DFT results

Formula & Case & Functional & Remark & O 1s core-level binding energy (CLBE, from the surface's pre-adsorption vacuum level, aligned to one measured peak) [eV] & Oxygen 1s core-electron binding energy shift (ΔCEBE) from the same level in the substrate [eV] \\
\hline
a-SiO$_2$ functionalized with OH at 4.1 groups/nm² & O atom (in C4H11O2Si; bonded to C and Si) of the adsorbed product of the step O-Si(nPr)(OMe)2* + H2O → O-Si(nPr)(OH)(OMe)* + MeOH (earlier: Si(nPr)(OMe)3 binds at O-H and loses OMe as MeOH), adsorbate coverage of 0.69 per nm² & HSE06 ΔSCF on r2SCAN+rVV10 geometries & its lab check passed, but had no case like this; one small patch, and a learned potential made the glass; the surface is metastable, as it has a lower form; the product may have lower forms & 537.79 & -0.38 \\